Formula & Space group & Case & Method & Remark & Result \\
\hline
indium phosphide (InP) & F-43m & S_P at the (111) intrinsic stacking fault, charge state +1 & r2SCAN (VASP) & not checked against measurements; uncertain by about 0.005 eV from the potential step across the fault & dopant segregation energy at the site closest to the fault plane, taken from the side of the polar fault with the lower dopant energy, negative values meaning segregation is favored 0.007 eV; minimum segregation energy over sites near the planar fault, for the side of the polar fault on which the defect has the lower energy, negative if bound to the fault -0.007 eV \\
indium arsenide (InAs) & F-43m & C substituting for In at the (111) coherent twin boundary, rotation twin, q = +1 & r2SCAN & not checked against measurements & dopant segregation energy at the site closest to the fault plane, taken from the side of the polar fault with the lower dopant energy, negative values meaning segregation is favored 0.044 eV; minimum segregation energy over sites near the planar fault, for the side of the polar fault on which the defect has the lower energy, negative if bound to the fault -0.035 eV \\
Ag & Fm-3m & Ru_Ag at the (111) intrinsic stacking fault & RPBE on r2SCAN geometries & not checked against measurements & segregation energy at the site closest to the fault plane (negative = bound) 0.044 eV; E_seg at the most stable site near the fault, negative for binding 0.001 eV \\
InN & P63mc & N vacancy at the I1 stacking fault on (0001), charge +1 & PBEsol on r2SCAN geometries & not checked against measurements & dopant segregation energy at the site closest to the fault plane, taken from the side of the polar fault with the lower dopant energy, negative values meaning segregation is favored 0.053 eV; minimum segregation energy over sites near the planar fault, for the side of the polar fault on which the defect has the lower energy, negative if bound to the fault 0.004 eV \\
GaSb & F-43m & Bi on Sb's site at the coherent twin boundary on (111), a rotation twin, charge 0 & r2SCAN & not checked against measurements & segregation energy at the site closest to the fault plane (negative = bound) -0.010 eV; change in fault energy per 1% of sites, estimated for a dilute random solid solution 0.1 mJ/m² \\
Ru & P6_3/mmc & Ni substituting for Ru at the (10-12) coherent twin boundary & r2SCAN & not checked against measurements; the reference site may not be converged & ΔE_seg (smaller-volume site in the fault plane, negative = segregation favored) -0.480 eV \\
Pt & Fm-3m & Cu substituting for Pt at the (111) coherent twin boundary & PBEsol on r2SCAN geometries & not checked against measurements & segregation energy at the site closest to the fault plane (negative = bound) 0.030 eV; E_seg at the most stable site near the fault, negative for binding -0.012 eV \\
Al & Fm-3m & Ru on Al's site at the intrinsic stacking fault on (111) & RPBE on rescaled r2SCAN geometries (VASP) & not checked against measurements; the reference site may not be converged & segregation energy at the site closest to the fault plane (negative = bound) 0.107 eV; E_seg at the most stable site near the fault, negative for binding -0.087 eV \\
SiC & F-43m & Te_Si at the (111) intrinsic stacking fault, charge state 0 & r2SCAN (VASP) & not checked against measurements; the charge may not stay on the guest; a lower structure may be missing & segregation energy at the site closest to the fault plane (negative = bound) 0.717 eV; E_seg at the most stable site near the fault, negative for binding 0.301 eV; change in the fault energy per 1% of sites (of the Si sites, estimated for a dilute random solution) 39.5 mJ/m² \\
titanium nitride (TiN) & Fm-3m & B_N at the (111) CTB with a cation twin plane & RPBE on r2SCAN geometries & not checked against measurements; the reference site may not be converged & segregation energy at the site closest to the fault plane (negative = bound) -0.002 eV; E_seg at the most stable site near the fault, negative for binding -0.027 eV \\
Sn in place of one Ni atom 1.7 Å below the Ni/Si-terminated NiSi(111) surface & - & axes b < a < c, Sn relaxes off the site & r2SCAN+rVV10 on rescaled rev-vdW-DF2 geometries & the same calculation in rev-vdW-DF2 missed its lab check on pure metals; metastable, as the impurity lies over 1 eV lower away from the site; reference state: metastable, as a structure with a displaced host atom lies over 1 eV lower & E_segr from a like site at 4.0 Å depth to this site (negative if exothermic) -1.22 eV \\
Ge & P63/mmc & S on Ge's site at the I3 (T2) stacking fault on (0001), charge 0 & PBEsol on rescaled r2SCAN geometries (VASP) & not checked against measurements; a lower structure may be missing & segregation energy at the site closest to the fault plane (negative = bound) 0.103 eV \\
single W-for-Co substitution 3.0 Å under the mixed Co–Si termination of CoSi(100) & - & - & BEEF-vdW on rescaled rev-vdW-DF2 geometries & the same calculation in rev-vdW-DF2 missed its lab check on pure metals & E_segr from a like site at 4.3 Å depth to this site (negative if exothermic) -0.24 eV \\
aluminum nitride (AlN) & P6_3mc & As substituting for N at the I2 intrinsic stacking fault on (0001), charge state 0 & PBEsol on r2SCAN geometries & not checked against measurements & segregation energy at the site closest to the fault plane (negative = bound) -0.294 eV \\
zinc oxide (ZnO) & P6_3mc & S substituting for O at the I1 intrinsic stacking fault on (0001), charge state 0 & PBEsol on r2SCAN geometries & not checked against measurements & segregation energy at the site closest to the fault plane (negative = bound) -0.038 eV; E_seg at the most stable site near the fault, negative for binding -0.040 eV \\
gallium nitride (GaN) & P6_3mc & Ge substituting for Ga at an IDB*-type inversion domain boundary on (10-10), charge state +1 & PBEsol on r2SCAN geometries & not checked against measurements & segregation energy at the site closest to the fault plane (negative = bound) 0.031 eV; E_seg at the most stable site near the fault, negative for binding -0.100 eV \\